Computed values

Within PBEsol, In(Si) in Ti5Ge2Si (Fmmm, No. 69) (1 in every 4 substituted) is found to have a substitution energy of 1.65 eV.
Within MACE-MPA-0+D3(BJ) (machine-learned potential), Se(Br) in CuAs7PS7Br (P21/c, No. 14) (1 in every 4 substituted) is found to have a substitution energy of 1.24 eV.
Ta(Sc) in 2H-ScCuO2 (P63/mmc, No. 194) (1 in every 8 substituted) was studied in r²SCAN, where its substitution energy equals 3.99 eV.
Al(Ga) in Pt2NiGa (P4/mmm, No. 123) (1 in every 8 substituted) was studied in optB86b-vdW (remark: doubtful: it includes the strain energy of another functional's geometry), where its substitution energy equals -1.00 eV.
Within r²SCAN, Ti(Zr) (next to 2 Nb and 6 Rh) in Zr6NbRh5 (C2/m, No. 12) (1 in every 12 substituted) is found to have a substitution energy of 0.08 eV.
Cd(Au) in MgScPtAu (F-43m, No. 216) (1 in every 16 substituted) was studied in GAM (remark: doubtful: it includes the strain energy of another functional's geometry), where its substitution energy equals 0.71 eV.
Fe substituting for Ga in β-GaS (P63/mmc) (1 in 16) was studied in HSE06 (remark: doubtful: it includes the strain energy of another functional's geometry), where its substitution energy equals 1.28 eV.
Within PBEsol, Hf substituting for W in WCrCo2 (P4/mmm) (1 in 8) is found to have a substitution energy of -0.01 eV.
Within MACE-MPA-0 (machine-learned potential), Au(Rh) in CeRhIn5 (P4/mmm, No. 123) (1 in every 4 substituted) is found to have a substitution energy of 0.71 eV.
Ge(As) (site 4 of 4) in BiAs2S4 (P1, No. 1) (1 in every 8 substituted) was studied in PBEsol, where its substitution energy equals 0.29 eV.
Within N12, Sc(Hf) (13-fold site) in Hf6RhSn2 (P-62m, No. 189) (1 in every 18 substituted) is found to have a substitution energy of -0.07 eV.
Y(Mg) in α-magnesium sesquicarbide (1 in every 16 substituted) was studied in PBEsol, where its substitution energy equals -0.20 eV.